Computed values

Formula; Space group; System; Theory; Result
CaO3; Aea2; -; DD-r²SCANH; minimum direct energy gap less the fundamental gap with the dielectric-dependent hybrid DD-r²SCANH 0.00 eV
Mg2Ga2Se5; P-3m1; -; HSE06; theoretical energy band gap 1.4 eV
CaNiVO(PO4)2; Pnma, orthorhombic; Mg_i defect; r²SCAN+U; "binding energy for single-Mg insertion 2.07 eV; insertion voltage V_ins (one Mg atom added) 1.04 V; excess volume of the cell with one added Mg atom over the pristine cell 21.7 Å3; change in total magnetization of the cell upon insertion of one Mg atom 0.00 μB"
IrAl3; P63/mmc, hexagonal; -; r2SCAN; theoretical energy band gap 0.0 eV
PbLaCuS3; Pnma, orthorhombic; -; r²SCAN+rVV10; average volume per atom 22 Å3/atom
(211) YMg16Al12 surface; I-43m, cubic; -; r2SCAN; surface energy 0.8 J/m2
AcTe2S; Cmcm, orthorhombic; -; r2SCAN; formation enthalpy -1.5 eV per atom
hafnium tin carbide MAX phase; -; -; r2SCAN; "elongation of the equilibrium crystal shape 1.17; flatness of the Wulff construction 1; Wulff area fraction of the main facet family 42 %; mean surface energy of the equilibrium morphology 1.816 J/m2; formation energy at a particle size of 5 nm -0.582 eV per atom; equilibrium crystal shape (ECS) sphericity Ψ 0.94"
GdHO (gadolinium hydride oxide); F-43m, cubic; -; HSE06; theoretical energy band gap 4.7 eV
YPdGa; Pnma, orthorhombic; -; r2SCAN; formation enthalpy -0.9 eV per atom
MgCdGe2P4; I-4; -; r2SCAN; average volume per atom 22 Å3/atom
Hg4MnAl2Te8; I-4m2, tetragonal; -; r²SCAN+rVV10; average volume per atom 33 Å3/atom